Simulation summary

At the ωB97M-V//PBE0-D3(BJ) level, gaseous TaMe2 (remark: a ground state's spin is unsure) shows an energy of the quartet relative to the doublet of 18.4 kJ/mol. At the HSE06 on r2SCAN geometries level, an O atom (neighbours Ga at 1.94 Å (which has 5 O), In at 2.01 Å (5 O), In at 2.06 Å (4 O); 3.83 Å from the defect) at interstitial H (charge -1; as H on metal; nearest metals In at 1.9 Å, In at 1.9 Å, In at 2.8 Å, In at 3.0 Å and In at 3.3 Å) in amorphous indium gallium oxide with an atomic In:Ga ratio of 2:1 (remark: such values missed their lab check; a learned potential made the glass; usually not the lowest form at this charge; includes a lasting rearrangement of the glass) shows a quadrupole coupling C_Q of ¹⁷O of 4.84 MHz and a field-gradient asymmetry η of 0.62. At the one-shot HSE06 on r2SCAN+rVV10 orbitals and geometries level, a free-standing (101) film of 12 cation layers cut from polar orthorhombic (Pca21) Hf0.5Zr0.5O2 (polar axis c, Hf and Zr in alternate planes, with 1 × (OH⁻ added on the positive face and H⁺ added on the negative face) per 37 Å² cell) (remark: not checked against measurements; sensitive to the arrangement of H) shows a change in ionisation energy from the bare film (from the bulk band edge, mean of both faces) of -0.54 eV. At the r2SCAN+rVV10 level, the reaction O-H* + HfCp(NMe2)3 → O-Hf(C5H5)(NMe2)2* + HNMe2 (HfCp(NMe2)3 = (cyclopentadienyl)tris(dimethylamido)hafnium) at a full inhibitor layer of butylamine (bound by BuNH2 + OH* → C4H10N* + H2O; 4.2 per nm²) on a-HfO2 with an OH site density of 6.7 sites/nm² (surface cell area 1.19 nm²) (remark: not checked against measurements; a higher saddle may lie on the way; from a constrained structure, not a true saddle; one patch of a glass that a learned potential made; the true top may be higher) shows a transition-state energy (relative to the separated reactants) of 2.25 eV, an activation barrier (from the adsorbed state) of 3.09 eV and a shift of the transition-state energy by the inhibitor (inhibited less uninhibited surface, each at its best site) of 3.98 eV. According to HSE06 ΔSCF on r2SCAN geometries, F on O's site next to a vacancy of O in wurtzite BeO (P63mc) (charge +1, atom: F with 4 Be at 1.75 to 2.09 Å, part of the defect) (remark: such values missed their lab check, which had only other elements) has a core-level F 1s binding-energy shift (relative to F on O's site at charge +1) of -0.28 eV. At the r2SCAN level, Cu interstitial at the (111) coherent twin boundary in carbon (#227) (net charge +1 e) (remark: not checked against measurements) shows a segregation energy (on the lowest site in the fault, negative if bound) of -1.151 eV. According to HSE06, interstitial H near the interface of nitrided SiO2 on 4H-SiC(11-20) (1.5 Å inside a-SiO2 from interface 2, coordinated by 1 N (q = +1) or 1 Si (q = -1)) (remark: one site in one model; its depth differs with its charge; this method missed its lab check; includes rebonding) has a mass-weighted displacement ΔQ between the charge states (+1/-1) of 8.5 amu^½ Å. According to DD-PBE0 on HSE06 geometries, Cu on Si's site in α-quartz SiO2 (P3221) (charge -1, spin 1, about C2 symmetry, nucleus: Cu with 4 O at 1.81 to 1.82 Å, part of the defect and with the most spin) (remark: not checked against measurements) has a quadrupole coupling eQVzz/h of ⁶³Cu of -65.0 MHz. At the B2GP-PLYP-D3(BJ)//ωB97X-D3(BJ) level, gaseous GeHMe2 (name: hydridodimethylgermanium) (remark: not checked against measurements) shows a vertical ionization energy of 7.64 eV, an adiabatic ionization energy of 6.70 eV, a vertical electron affinity of 0.51 eV, an adiabatic electron affinity of 1.20 eV and an anion vertical detachment energy of 1.74 eV. According to scalar-relativistic ωB97M-V, an isolated pair of neutral Ca and Mn atoms (lowest electronic state found, relative to the separate atoms) (remark: not checked against measurements) has an interaction energy (1.1 Å apart) of 42.94 eV, an interaction energy (1.2 Å apart) of 27.88 eV, an interaction energy (1.3 Å apart) of 18.30 eV, an interaction energy (1.4 Å apart) of 12.31 eV, an interaction energy (1.5 Å apart) of 8.331 eV and an interaction energy (1.6 Å apart) of 5.947 eV. At the LAK on r2SCAN geometries level, an O atom (bonded to 2 Ga and 1 Zn; 3.08 Å from the defect) at an O vacancy holding one H (charge -1; as H on metal; the missing O was bonded to 1 In, 2 Ga and 1 Zn; nearest metals Ga at 1.7 Å, Ga at 1.7 Å, Zn at 1.9 Å, In at 2.6 Å and Ga at 3.2 Å) in amorphous In-Ga-Zn oxide (In:Ga:Zn = 1:3:6) (remark: such values missed their lab check; a learned potential made the glass; metals trap two of the electrons, and in HSE06 such forms are almost never as stable as charge +1) shows a quadrupole coupling C_Q of ¹⁷O of 3.82 MHz. At the transition-state theory on optB88-vdW//r2SCAN+rVV10 level, the reaction O-H* + RuCp2 → O-Ru(C5H5)* + CpH (RuCp2 = bis(cyclopentadienyl)ruthenium) on hydroxylated m-ZrO2(-111) with 4.5 bridging OH/nm² (A = 1.33 nm², P = 10 Pa) (remark: r2SCAN+rVV10 missed its lab check on sticking probabilities) shows a Arrhenius activation energy of the reaction from the adsorbed state (250 °C) of 1.76 eV, a log10 of the rate constant of the reaction from the adsorbed state in s⁻¹ (250 °C) of -4.7, a log10 of the reverse rate constant in s⁻¹ (250 °C) of 7.3 and a log10 of the reaction probability per collision (250 °C) of -13.8.